Formula	Space group	Case	Theory	Remark	Result
Li2Te (lithium telluride)	-	thin film exposing the (111) face, film thickness ~11 Å	HSE03	-	ionization potential (IP) 5.01 eV
Pb3S2Se	P-1	neutral Se-on-Pb antisite (SePb) (next to 5 S and 1 Se), 36-site supercell	hybrid DFT (HSE06)	doubtful	theoretical energy gap between occupied and unoccupied states 0.029 eV; total magnetic moment per cell 2 Bohr magnetons; highest spin magnetic moment among all atomic sites 0.545 Bohr magnetons